Calculated properties

r2SCAN+rVV10 predicts that Pb1 S1 (I4/mmm) (remark: elastically unstable) has a single-crystal elastic constant C11 of 84.1 GPa, a single-crystal elastic constant C12 of 45.3 GPa, a single-crystal elastic constant C13 of 5.5 GPa, a single-crystal elastic constant C33 of 34.9 GPa, a single-crystal elastic constant C44 of -10.5 GPa and a single-crystal elastic constant C66 of 59.4 GPa.
DFT (r2SCAN) predicts that Mg3AuIn (Pm-3m) has a single-crystal elastic constant C11 of 74.5 GPa, a single-crystal elastic constant C12 of 54.8 GPa and a single-crystal elastic constant C44 of 38.4 GPa.
DFT (r2SCAN) gives Ba3 In1 O6 Rh1 (R-3c) a single-crystal elastic constant C11 of 180 GPa, a single-crystal elastic constant C12 of 80.9 GPa, a single-crystal elastic constant C13 of 63.3 GPa, a single-crystal elastic constant C33 of 231 GPa, a single-crystal elastic constant C44 of 45.0 GPa and a single-crystal elastic constant C14 of 5.9 GPa.
DFT (r2SCAN) predicts that Pd4 Ti1 Zn3 (I4/mmm) has a single-crystal elastic constant C11 of 213 GPa, a single-crystal elastic constant C12 of 138 GPa, a single-crystal elastic constant C13 of 142 GPa, a single-crystal elastic constant C33 of 206 GPa, a single-crystal elastic constant C44 of 87.9 GPa and a single-crystal elastic constant C66 of 90.4 GPa.
DFT (r2SCAN) gives Mn1 Mo1 Ni2 P4 (Pmm2) a single-crystal elastic constant C44 of 122 GPa, a single-crystal elastic constant C55 of 84.0 GPa and a single-crystal elastic constant C66 of 121 GPa.
r2SCAN+U predicts that InVO(PO4) (P-1) has a single-crystal elastic constant C11 of 204 GPa, a single-crystal elastic constant C12 of 68.9 GPa, a single-crystal elastic constant C13 of 71.7 GPa, a single-crystal elastic constant C22 of 278 GPa, a single-crystal elastic constant C23 of 55.3 GPa and a single-crystal elastic constant C33 of 183 GPa.
DFT (r2SCAN) predicts that Al6 Ir5 Rh1 (Cmmm) has a single-crystal elastic constant C44 of 139 GPa, a single-crystal elastic constant C55 of 139 GPa and a single-crystal elastic constant C66 of 96.3 GPa.
DFT (r2SCAN) predicts that Ga1 Nb6 Ti1 (Amm2) has a single-crystal elastic constant C11 of 227 GPa, a single-crystal elastic constant C12 of 133 GPa, a single-crystal elastic constant C13 of 135 GPa, a single-crystal elastic constant C22 of 192 GPa, a single-crystal elastic constant C23 of 146 GPa and a single-crystal elastic constant C33 of 188 GPa.
DFT (r2SCAN) gives Sr5W2N7 (P-1) a single-crystal elastic constant C24 of -5.7 GPa, a single-crystal elastic constant C25 of 11.4 GPa, a single-crystal elastic constant C26 of -11.5 GPa, a single-crystal elastic constant C34 of 6.0 GPa, a single-crystal elastic constant C35 of 8.1 GPa and a single-crystal elastic constant C36 of -1.0 GPa.
DFT (r2SCAN) predicts that As1 Ga1 Mg1 (C2) has a single-crystal elastic constant C11 of 85.1 GPa, a single-crystal elastic constant C12 of 40.2 GPa, a single-crystal elastic constant C13 of 36.0 GPa, a single-crystal elastic constant C22 of 117 GPa, a single-crystal elastic constant C23 of 21.5 GPa and a single-crystal elastic constant C33 of 95.4 GPa.
DFT (r2SCAN) gives Ir1 Pd1 Sc2 (Fm-3m) a single-crystal elastic constant C11 of 196 GPa, a single-crystal elastic constant C12 of 126 GPa and a single-crystal elastic constant C44 of 61.2 GPa.
DFT (r2SCAN) gives Ir1 Pd1 Zr2 (Amm2) a single-crystal elastic constant C11 of 256 GPa, a single-crystal elastic constant C12 of 163 GPa, a single-crystal elastic constant C13 of 150 GPa, a single-crystal elastic constant C22 of 168 GPa, a single-crystal elastic constant C23 of 128 GPa and a single-crystal elastic constant C33 of 259 GPa.
DFT (r2SCAN) gives Hf1 Ni1 Si3 (Cmmm) a single-crystal elastic constant C11 of 257 GPa, a single-crystal elastic constant C12 of 113 GPa, a single-crystal elastic constant C13 of 80.0 GPa, a single-crystal elastic constant C22 of 375 GPa, a single-crystal elastic constant C23 of 101 GPa and a single-crystal elastic constant C33 of 258 GPa.
r2SCAN+rVV10 predicts that Hg2AsCl2 (C2/m) has a single-crystal elastic constant C11 of 98.3 GPa, a single-crystal elastic constant C12 of 32.7 GPa, a single-crystal elastic constant C13 of 33.4 GPa, a single-crystal elastic constant C22 of 60.9 GPa, a single-crystal elastic constant C23 of 43.4 GPa and a single-crystal elastic constant C33 of 56.4 GPa.
DFT (r2SCAN) gives La3 Mg2 Ni4 (C2/m) a single-crystal elastic constant C11 of 81.4 GPa, a single-crystal elastic constant C12 of 61.4 GPa, a single-crystal elastic constant C13 of 36.7 GPa, a single-crystal elastic constant C22 of 81.0 GPa, a single-crystal elastic constant C23 of 60.6 GPa and a single-crystal elastic constant C33 of 67.4 GPa.
r2SCAN+U gives Ba2NiTe4O10Cl2 (P-1) a single-crystal elastic constant C24 of -8.8 GPa, a single-crystal elastic constant C25 of -5.3 GPa, a single-crystal elastic constant C26 of 8.6 GPa, a single-crystal elastic constant C34 of -4.3 GPa, a single-crystal elastic constant C35 of -6.9 GPa and a single-crystal elastic constant C36 of 6.5 GPa.